Calculated properties

We ran r2SCAN+rVV10 with spin–orbit coupling on substitutional Ge on the Mo site in freestanding 2H-MoSe₂ monolayer (remark: such values missed their lab check) and found that its transition level above valence band (+1/0) is -0.04 eV, its transition level below conduction band (+1/0) is 1.50 eV, its transition level relative to the vacuum level (+1/0) is -5.52 eV, its transition level above valence band (0/-1) is 0.76 eV, its transition level below conduction band (0/-1) is 0.70 eV and its transition level relative to the vacuum level (0/-1) is -4.72 eV.

When the HfH₃ + Cl⁻ channel of DEA to gaseous HfH₃Cl is calculated with ωB97M-V//ωB97X-D3(BJ) (remark: not checked against measurements), the thermochemical threshold energy at 0 K is 2.03 eV.

We ran r²SCAN on an ordered alloy with P on 1 of 4 As sites in GaAs (F-43m) (neutral Ga4As3P cell of symmetry P-43m, in tension along [111], other stresses relaxed) (remark: not checked against measurements; earlier instabilities weren't tested) and found that its ideal tensile strength (first peak of the true stress) is 13.9 GPa, its engineering tensile strain at the peak stress is 15 % and its change in the ideal tensile strength from the pure host's is 5.6 %.

When the gas-phase ion-pair formation e⁻ + SiMe(OEt)2 → Si(OEt)2⁺ + CH3⁻ + e⁻ is calculated with PBE0-D3(BJ)//ωB97X-D3(BJ) (remark: not checked against measurements), the thermochemical threshold energy at 0 K is 10.07 eV.

When an O atom (bonded to 3 In and 1 Ga; 3.95 Å from the defect) at interstitial H (charge -1; as a hydroxyl; nearest metals Ga at 2.4 Å, Zn at 2.6 Å, In at 2.7 Å, Ga at 2.8 Å and In at 2.9 Å) in amorphous In-Ga-Zn oxide (In:Ga:Zn = 3:2:1) is calculated with HSE06 on r2SCAN geometries (remark: such values missed their lab check; a learned potential made the glass; it may ionize in a larger cell; metals trap two of the electrons, and in HSE06 such forms are almost never as stable as charge +1), the quadrupole coupling C_Q of ¹⁷O is 2.50 MHz.

We ran PBEsol on m-phase Hf₀.₅Zr₀.₅O₂ (P21/c) with a carbon content of 3.12% of all cations (zero external stress, random alloy modelled by one Zr₁₆Hf₁₅CO₆₄ SQS) and found that its mean static permittivity (at fixed strain) is 18.7, its lowest principal static permittivity (at fixed strain) is 15.9, its middle principal static permittivity (at fixed strain) is 19.5 and its highest principal static permittivity (at fixed strain) is 20.7.

When In₂O₃:Ta (Ia-3, 6.25% of In sites, [Ta] = 1.9×10²¹ cm⁻³) (ordered array of neutral impurities, 6 nearest-neighbor O, pure host's r2SCAN lattice, local symmetry 2, spin-orbit coupling neglected) is calculated with HSE06 on r2SCAN geometries (remark: not checked against measurements; another form is close in energy, and other methods may prefer it), the Fermi level above the conduction band edge (undoped host with as many electrons in rigid bands) is 2.359 eV and the density of states at the Fermi level (undoped host with as many electrons in rigid bands) is 3.6e+21 per eV per cm³.

We ran LAK on r2SCAN geometries on an O atom (neighbours Zn at 1.97 Å (which has 3 O), Zn at 2.06 Å (4 O), In at 2.13 Å (5 O), In at 2.28 Å (5 O); 5.88 Å from the defect) at an O vacancy (charge +1; the missing O was bonded to 2 In, 1 Ga and 1 Zn; nearest metals Ga at 1.9 Å, Zn at 2.4 Å, In at 2.7 Å, In at 2.8 Å and Zn at 3.4 Å) in low-density a-InGaZnO₄ model with ρ = 4.75 g·cm⁻³ (remark: not checked against measurements; a learned potential made the glass; this form is never the stable one in HSE06) and found that its isotropic ¹⁷O hyperfine coupling is -57.7 MHz, its principal ¹⁷O hyperfine value (smallest in size) is -43.7 MHz, its principal ¹⁷O hyperfine value (middle in size) is -44.1 MHz and its principal ¹⁷O hyperfine value (largest in size) is -85.4 MHz.

When perovskite SrTiO3 ((001) film at +0.5% biaxial strain, space group Ima2, pseudocubic axes a ≤ b) is calculated with PBEsol (remark: the same calculation in r2SCAN+rVV10 missed its lab check; the cell is polar, so this may be a frozen ferroelectric's response; its symmetry isn't settled; r2SCAN+rVV10 missed a lab check of how strain shifts anatase's soft mode; omits the quantum motion that keeps real SrTiO3 non-polar), the soft-mode frequency along a is 23 cm-1, the soft-mode frequency along b is 23 cm-1, the soft-mode frequency along c is 28 cm-1, the soft-mode share of the ionic permittivity along a is 0.56, the soft-mode share of the ionic permittivity along b is 0.56 and the soft-mode share of the ionic permittivity along c is 0.63.

When the gas-phase reaction Zn(C2H5)(hfac) → ZnH(hfac) + C2H4 (hfac: hexafluoroacetylacetonate) is calculated with transition-state theory on r2SCAN-D4//PBE0-D3(BJ) with Lindemann falloff (remark: the same calculation in ωB97M-V missed its lab check on main-group rates), the log10 of the rate constant in s⁻¹ (300 °C, in 100 Pa of N2) is -4.3.

We ran rev-vdW-DF2//r2SCAN+rVV10 on HfCp(NMe2)3 adsorbed on Si(100)-(2×1), with one H on each dimer atom (non-dissociative adsorption, θ = 0.85 nm⁻²) (remark: not checked against measurements) and found that its adsorption energy (negative if bound) is -0.62 eV.

We ran rev-vdW-DF2//r2SCAN+rVV10 on the removal of one surface atom as InBr3(g) on bromine-modified In₂O₃(111) (bixbyite, bare starting surface, 1.7 substitutions/nm², each replacing one O with 2 Br) (surface area of 1.78 nm² per cell) (remark: not checked against measurements; an upper bound) and found that its removal energy (at the easiest site found, with any ligands taken from the surface) is 4.69 eV.

We ran r2SCAN+rVV10 on a rocksalt MgO/BeO (110) superlattice (bilayer period of 4 + 2 cation planes, mechanically free, symmetry P21) (remark: not checked against measurements) and found that its share of O in the valence band edge is 0.97, its share of O in the conduction band edge is 0.54, its share of Mg in the conduction band edge is 0.36 and its share of Be in the conduction band edge is 0.10.

When the reaction TiF4(g) + 2 Si2H6(g) → TiSi2(s) + 2 SiF2(g) + 6 H2(g) is calculated with ωB97M-V with measured sublimation enthalpies and rev-vdW-DF2's formation energy of the solid (remark: this method missed its lab check), the reaction enthalpy at 298 K is 0.10 eV.

When water attack on cluster-modeled ZrO₂ (ZrF₃-OZr(OH)₃) with Zr-O bond rupture in aqueous solution (extra explicit H2O: 3, medium: pure water, reaction: hydrolysis) is calculated with LC-ωPBE-D3(BJ)/SMD//B3LYP-D4 (remark: this method missed its lab check; the metal has fewer neighbors than in many solids, so may react far more easily than its film; the metal may hold too few waters; ωB97M-V's barriers on metals are below measured ones; forms with a further bridge, which can be much lower, were left out), the Gibbs energy barrier at 25 °C (largest rise from the reactants or any minimum reached first) is 47.7 kJ/mol and the log10 of the Eyring rate per bond in s⁻¹ (25 °C, in pure water) is 4.4.

We ran HSE06 on r2SCAN geometries on an O vacancy (charge +1; the missing O was bonded to 4 Zn; nearest metals Zn at 1.9 Å, Zn at 1.9 Å, Zn at 2.1 Å, Zn at 2.8 Å and Ga at 3.3 Å) in amorphous Ga-Zn-O with Ga:Zn = 1:1 (remark: not checked against measurements; a learned potential made the glass; this form is never the stable one in HSE06) and found that its standard deviation of the whole ESR pattern from In, Ga and H hyperfine splittings is 2.1 mT, its standard deviation of the whole ESR pattern from In, Ga and H hyperfine splittings (without the nucleus that adds most) is 1.0 mT and its participation ratio of the spin (as a share of a cell of about 160 atoms) is 0.049.

When Ru(EtCp)2 adsorbed on amorphous Al2O3 with 7.2 OH per nm² (non-dissociative adsorption, θ = 0.45 nm⁻²) is calculated with RPBE-D3//r2SCAN+rVV10 (remark: not checked against measurements; one small patch, and a learned potential made the glass; the surface is metastable, as it has a lower form), the adsorption energy (negative if bound) is -1.07 eV.

When gaseous OsO2Cl2 (name: dichlorodioxoosmium) is calculated with ωB97X-D3(BJ), the zero-point energy is 0.250 eV, the lowest harmonic wavenumber is 156 cm-1 and the highest harmonic wavenumber is 1096 cm-1.

We ran LAK on r2SCAN geometries on an O atom (bonded to 1 In, 1 Ga and 1 Zn; 3.15 Å from the defect) at interstitial H (charge -1; as H on metal; nearest metals Ga at 1.6 Å, In at 1.9 Å, Ga at 2.7 Å, Zn at 3.1 Å and Ga at 3.2 Å) in amorphous In-Ga-Zn-O (In:Ga:Zn = 2:2:1) (remark: such values missed their lab check; a learned potential made the glass; usually not the lowest form at this charge) and found that its quadrupole coupling C_Q of ¹⁷O is 4.18 MHz.

When the reaction Rh(acac)3* → Rh(CH3C(O)CHC(CH2)O)(acac)2* + H* on Si-terminated MnP-type RhSi(011) (axes b < a < c) (acac: acetylacetonate) is calculated with RPBE//rev-vdW-DF2 (remark: this method puts whole depositions too far uphill), the reaction energy (each species adsorbed separately) is -1.53 eV.

When the gas-phase reaction SiH3(NHtBu) → SiH2 + tBuNH2 is calculated with ωB97M(2)//PBE0-D3(BJ) (remark: not checked against measurements), the reaction enthalpy at 298 K is 272.2 kJ/mol.

We ran PBEsol ΔSCF on r2SCAN+rVV10 geometries on a Cl atom (in Cl2P; bonded to P, and to Ni of the surface) of reacted PCl3 (split into Cl2P (on Ni and Si) and Cl (on Si)) on bare Pnma-NiSi(010) (shortest cell edge along b) (surface concentration Γ = 0.89 nm⁻²) (remark: its lab check passed, but had no case like this; the thin slab distorts; the surface is metastable, as it has a lower form; other products may be lower) and found that its core-level Cl 2p3/2 binding energy (from the Fermi level, calibrated to one measured line) is 199.39 eV.

We ran ωB97M-V/SMD//B3LYP-D4 on the third transition state in the aqueous cleavage of the Si-O bond of Si(NH2)2(OH)-OSiH3 (a cluster model of silicon oxynitride) by HF2⁻ (3 further explicit waters, etchant at 1 mol/L, associative path; at this point: 2 H transfers) and found that its Si-O Wiberg bond order (bond to the leaving group) is 0.56, its intrinsic atomic orbital charge on the central Si is 1.82 e and its intrinsic atomic orbital charge on the leaving O is -1.05 e.

We ran HSE06-D3(BJ)//r2SCAN+rVV10 on the reaction O-H* + HfCp(NMe2)3 → O-Hf(C5H5)(NMe2)2* + HNMe2 (HfCp(NMe2)3 = (cyclopentadienyl)tris(dimethylamido)hafnium) at a full inhibitor layer of aniline (bound by aniline + OH* → C6H6N* + H2O; 4.2 per nm²) on amorphous HfO₂ with 6.7 OH/nm² (A = 1.19 nm² per cell) (remark: not checked against measurements; a surface atom is drawn up, over an unknown barrier; one patch of a glass that a learned potential made) and found that its reaction energy (from the separated reactants to the separated products) is 0.96 eV.

When amorphous indium gallium zinc oxide (In:Ga:Zn = 4:2:3 in atomic ratio) with interstitial hydrogen (independent structural model 6 with 168 atoms) is calculated with r2SCAN + transition-state theory (remark: a learned potential made the glass; not checked against measurements), the ratio of the proton's diffusivity to the deuteron's (at 100 °C) is 1.7, the ratio of the proton's diffusivity to the deuteron's (at 200 °C) is 1.5, the ratio of the proton's diffusivity to the deuteron's (at 300 °C) is 1.5 and the ratio of the proton's diffusivity to the deuteron's (at 400 °C) is 1.4.

When a surface Ga atom (bonded to 2 F and 3 O; 1.6 Å below the surface's top heavy atom; one of 4 alike) of fluorinated β-Ga2O3(010), with 2.9 terminal F and 8.7 bridging F per nm² is calculated with PBEsol ΔSCF on r2SCAN+rVV10 geometries (remark: its lab check passed, but had no case like this; the surface is metastable, as it has a lower form), the core-level Ga 2p3/2 binding-energy shift (relative to the substrate's own line) is 0.06 eV.

We ran ωB97X-D3(BJ) on gaseous GaHBr⁺ (singlet, cation of: bromohydridogallium) and found that its Ga-H distance is 1.516 Å, its Ga-Br distance is 2.154 Å and its Br-Ga-H angle is 180 degrees.

We ran transition-state theory on rev-vdW-DF2//r2SCAN+rVV10 (no better than guessing on published processes) on the initial uptake of SiH2I2 with no inhibitor on Si(100)-(2×1), with one H on each dimer atom versus methylated amorphous SiO2 (a model of SiOCH), with 2.8 Si-CH3 and 1.4 OH per nm² (precursor gas at 10 Pa) (remark: this method missed its lab check on sticking probabilities; first steps on ideal surfaces, not a film's selectivity; one patch of a glass that a learned potential made; the limits are for a further step that takes 1 s or no time; the slab may have a lower form; this approach missed its lab check on selectivity; uptake on H-terminated Si is rough) and found that its lower limit of log10 of the uptake rate on H-terminated Si over that on SiOCH (250 °C) is -5.4, its lower limit of log10 of the uptake rate on H-terminated Si over that on SiOCH (400 °C) is -3.8, its lower limit of log10 of the uptake rate on H-terminated Si over that on SiOCH (550 °C) is -2.7, its upper limit of log10 of the uptake rate on H-terminated Si over that on SiOCH (250 °C) is -3.6, its upper limit of log10 of the uptake rate on H-terminated Si over that on SiOCH (400 °C) is -2.4 and its upper limit of log10 of the uptake rate on H-terminated Si over that on SiOCH (550 °C) is -1.6.

We ran PBEsol + non-self-consistent spin-orbit coupling on rescaled r2SCAN geometries on a freestanding 0.8-nm-diameter nanowire oriented along the [100] direction of tetragonal MoSi₂ (#139) (wire stoichiometry Mo₄Si₈, 12 atoms in the 1D unit cell, temperature 300 K, axial current flow) (remark: not checked against measurements) and found that its ballistic conductance (Fermi level shifted by -0.2 eV) is 4.13 G₀, its ballistic conductance (Fermi level shifted by -0.1 eV) is 3.32 G₀, its ballistic conductance (Fermi level shifted by +0.1 eV) is 3.23 G₀ and its ballistic conductance (Fermi level shifted by +0.2 eV) is 3.85 G₀.

We ran r2SCAN-D4//ωB97X-D3(BJ) on dissociative ionization of gaseous TaHF₃ into TaHF₂ + F⁺ + 2 e⁻ by electron impact (remark: not checked against measurements; a ground state's spin is unsure) and found that its thermochemical threshold energy at 0 K is 23.63 eV.

We ran harmonic transition-state theory on RPBE//rev-vdW-DF2 on the reaction RuCp2* → Ru(cyclo[CCHCHCHCH])(Cp)* + H* on Ru(10-11) and found that its log10 of the backward rate constant in s⁻¹ (300 °C, per site at unit coverages) is -10.7 and its log10 of the reaction probability per collision from the gas (300 °C) is -9.4.

When a freestanding 0.8-nm-diameter nanowire oriented along the [110] direction of cubic AlRu (#221) (16 atoms/cell, cell formula Al₈Ru₈) is calculated with PBEsol on rescaled r2SCAN geometries (remark: not checked against measurements), the excess energy over the bulk crystal (0 K) is 1.234 eV/atom and the excess energy per nominal surface area (0 K) is 3.00 J/m².